Calculated properties

At the PBEsol level, ordered GaTe0.5S0.5 (P4/mmm, No. 123) shows a D(E) averaged from about 0.2 eV below to about 0.2 eV above E_F of 0.343 states/eV per atom and an avg. Fermi velocity v_F of 9.018 10⁵ m/s.
At the r2SCAN level, Sn3Te4 (C2/m) (at 4.5 GPa) shows a D(E) averaged from about 0.2 eV below to about 0.2 eV above E_F of 0.321 states/eV per atom.
According to WC, In2Au5Cu (Pmm2, No. 25) (remark: doubtful: the k-mesh, or the interpolation on it, may be too coarse) has a D(E) averaged from about 0.2 eV below to about 0.2 eV above E_F of 0.321 states/eV per atom.
At the HSE12 level, ReFe (Pmma) (on the lattice of MnFe) shows a D(E) averaged from about 0.2 eV below to about 0.2 eV above E_F of 0.475 states/eV per atom and an avg. Fermi velocity v_F of 7.254 10⁵ m/s.